Computed values

Within ωB97M-V/SMD//B3LYP-D4, the fourth transition state in the aqueous cleavage of the Ge-O bond of GeCl3-OGeH3 (a cluster model of GeO2) by H2O2 (keeping its O-O bond) (3 further explicit waters, etchant at 1 mol/L, associative path; at this point: Ge-O forms) is found to have a Ge–O(leaving group) Wiberg bond index of 0.46, an IAO partial charge of the central Ge of 1.26 e, an IAO partial charge of the leaving oxygen atom of -0.76 e and a WBI of the forming Ge–O bond of 0.05. The reaction N(g) → N(surface) on initially bare Ru(0001), after adsorbing 15.9 N per nm² (0.76 nm² cell) was studied in r²SCAN+rVV10 (remark: this method missed its lab check; a rebuilt layer, which a real surface needn't reach), where its mean energy change of the reaction on going from zero to this coverage equals -4.97 eV.